DFT results

Within r²SCAN+rVV10, triclinic C11H10N2 [P-1, No. 2] is found to have a hole mass (at 16° from the normal to the ac plane) of 1.6 m_e and a hole mass (at 8° from a) of 12 m_e.

Within DFT-HSE06, clinoatacamite (dicopper chloride trihydroxide) is found to have a calculated least direct gap of 3.87 eV.

Ta4NbRu5 [P4/mmm] was studied in DFT-r2SCAN, where its mean interband ε2 from 800 to 2500 nm equals 37.

Within DFT-r2SCAN, orthorhombic K3EuSi3O8(OH)2 [Pnma, No. 62] is found to have a mean Bader charge (K) of 0.88 e, a mean Bader charge (Eu) of 2.19 e, a mean Bader charge (H) of 0.63 e, a mean Bader charge (Si) of 3.31 e and a mean Bader charge (O) of -1.60 e.